Simulation summary

Calculations on the reaction Si-H* + Si2H6 → Si-SiH3* + SiH4 on Si(100)-(2×1), with one H on each dimer atom (1.18 nm² cell) with rev-vdW-DF2//r2SCAN+rVV10 (remark: r2SCAN+rVV10 missed its lab check on barriers) yield an activation energy E_a referenced to the adsorbed state of 2.13 eV and a transition-state level, with the zero of energy at the separated reactants of 1.78 eV.
Calculations on the reaction O-H* + MoCp2H2 → O-MoH2(C5H5)* + CpH (MoCp2H2 = bis(cyclopentadienyl)dihydridomolybdenum) on amorphous SiO2 with 4.1 OH per nm² (1.45 nm² cell) with r2SCAN+rVV10 (remark: this method missed its lab check on barriers; one patch of a glass that a learned potential made; the adsorbed and transition states count from slightly different forms of the surface; the reference surface relaxed to a lower form; the slab has a lower form) yield an activation energy E_a referenced to the adsorbed state of 1.29 eV.
With rev-vdW-DF2//r2SCAN+rVV10, we obtain for the etch step Cl2(g) → Cl (on a further Ge) + Cl (on a further Si), with the surface's Si-Ge parted (the first reaction of Cl2 near the Si-Ge dimer bond of (*Ge)2(*GeH)SiH) on Si0.5Ge0.5(100)-(2×1) with its dimer atoms each bearing one H (initial bond lengths at one Ge site: Ge–H 1.54 Å, Ge–Si 2.40, 2.41, 2.44 Å, cell area 1.22 nm²) (remark: r2SCAN+rVV10 missed its lab check on barriers; another bond may react more easily; one random arrangement of the alloy) an activation energy E_a, referenced to the adsorbed state of 0.18 eV, a relative energy of the transition state, with the separated reactants as zero of -0.08 eV, an energy barrier for the back reaction of 2.96 eV and an overall activation energy, taken as the largest climb from any state to a later one of 0.18 eV.
With ωB97M-V//r2SCAN+rVV10, we obtain for the reaction N-H* + Si2Cl6 → N-Si(SiCl3)Cl2* + HCl (first ligand exchange; SiCl3 = trichlorosilyl) on β-Si3N4(0001) surface with 6.0 NH2/nm² and 6.0 NH/nm² (1.50 nm² supercell) (remark: r2SCAN+rVV10 missed its lab check on barriers) an E_a (relative to the adsorbed state) of 0.64 eV and a ΔE‡ measured from the infinitely separated reactants of -0.18 eV.